Calculations on the 24 Ga atoms in amorphous InGaZnO4 with a low mass density of 5.24 g cm⁻³ (undefected host, quenched structure no. 7) with DFT-r2SCAN (remark: not checked against measurements; a learned potential made the glass) yield a std dev of initial-state ΔBE(Ga 1s) over atomic sites of 0.19 eV, an initial-state min(EB) − ⟨EB⟩ for Ga 1s of -0.44 eV and a maximum initial-state Ga 1s binding-energy shift relative to the mean over these atoms of 0.41 eV.